Calculations on tetragonal Ag₂CuNTe₄ (P-42₁m, #113) with OFR2 yield a density of states within about 0.4 eV of the Fermi energy of 0.528 states/eV per atom.